DFT results

We ran LAK on the C_O substitutional defect in an Ru(0001)/amorphous Al₂O₃/Ru(0001) metal-insulator-metal stack (1.3 Å from the electrode's outer plane at interface 1, at a site bonded to 2 Al + 1 Ru, 10.5×10¹³ per cm²) (remark: one site in one model; the defect moves or rebonds away from this site) and found that its electron transfer to the electrode from the defect (QTAIM/Bader), number of electrons is 0.37 and its charge state of the C atom by Bader charge partitioning is -1.17 e. We ran optB88-vdW//rev-vdW-DF2 on C₂H₆ on Ru(10-15) (remark: the same calculation in rev-vdW-DF2 missed its lab check) and found that its energy of adsorption (negative = exothermic) is -0.49 eV and its energy of formation from CH₄(g) and H₂(g) is 0.23 eV. We ran rev-vdW-DF2 on adsorbed Au atom (Au_ad) on free-standing monolayer 1T-HfS₂ (remark: depends on the cell's size; such values missed their lab check) and found that its (0/−1) defect level above the top of the valence band is 1.34 eV, its (0/−1) defect level below the bottom of the conduction band is -0.12 eV and its vacuum-aligned ε(0/-1) is -5.18 eV. When the aqueous half-reaction [Mn(NH3)6]³⁺ + e⁻ ⇌ [Mn(NH3)6]²⁺ is calculated with PBE0-D3(BJ)/SMD//B3LYP-D4 with no outer waters and a literature proton hydration energy (remark: the same calculation in ωB97M-V/SMD missed its lab check; the method's mean absolute error on like measurements is 0.38 V), the E° vs SHE is 0.90 V.